First-principles data

| compound | symmetry | system | theory | remark | defect formation energy [eV] |
|---|---|---|---|---|---|
| MgLaPt | P31m | N_i^{0} center, pure-element reservoirs, 27-atom supercell | r2SCAN+SOC | doubtful: it includes the strain energy of another functional's geometry | -1.2 |
| Zr6PtGe2 | P31m | Pt_Zr^{0} center (4-fold site), pure-element reservoirs, 27-atom supercell | r2SCAN | - | -0.4 |
| NbRu2Pt | P4/mmm | neutral Pt vacancy, 32-atom cell, from the pure elements | MS-B86bl | doubtful: it includes the strain energy of another functional's geometry | 4.3 |
| Y2CuGeBi | P6_3/mmc | V_Cu^{0} center, pure-element reservoirs, 30-atom supercell | MACE-MPA-0 (machine-learned potential) | - | 0.9 |
| LuCrO4 | I4_1/amd | V_O^{0} center, pure-element reservoirs, 36-atom supercell | r2SCAN | - | 3.9 |
| Sc4IrPd3 | P4/mmm | Pd_Sc^{0} center (next to 8 Pd and 6 Sc), pure-element reservoirs, 32-atom supercell | N12 | doubtful: it includes the strain energy of another functional's geometry | 0.5 |
| Cd5Se4Te | I-4 | neutral Cd vacancy (next to 4 Se), 30-atom cell, from the pure elements | r2SCAN | - | 3.8 |
| MgZn2O3 | Amm2 | Mg_Zn^{0} center (site 4 of 4), pure-element reservoirs, 24-atom supercell | MS-PBEl | doubtful: it includes the strain energy of another functional's geometry | -2.8 |
| WInO4 | Cmmm | In_W^{0} center, pure-element reservoirs, 24-atom supercell | HSE06 | doubtful: it includes the strain energy of another functional's geometry | 0.4 |
| MgTiPtPd | F-43m | Pt_Pd^{0} center, pure-element reservoirs, 32-atom supercell | rev-vdW-DF2 | doubtful: it includes the strain energy of another functional's geometry | -0.4 |
| Sr2Zn6Sn3 | P31m | neutral Zn vacancy (8-fold site), 33-atom cell, from the pure elements | PBEsol | - | 0.7 |
| Cu7P | Fm-3m | Cu_P^{0} center, 32-atom supercell, P-rich conditions | r2SCAN | - | -0.5 |
| GaSeS | P1 | V_Ga^{0} center (next to 2 S and 2 Se), pure-element reservoirs, 36-atom supercell | r2SCAN | - | 2.8 |
| ZrTiPd14 | P4/mmm | neutral Pd vacancy (site 2 of 5), 32-atom cell, from the pure elements | SevenNet-l3i5 (machine-learned potential) | - | 0.8 |
| Ir7In | Fm-3m | Ir_In^{0} center, 32-atom supercell, In-rich conditions | r2SCAN | doubtful | 0.0 |
| Ca2Rh3As | R-3m | neutral Rh vacancy, 24-atom cell, from the pure elements | SG4 | doubtful: it includes the strain energy of another functional's geometry | 1.3 |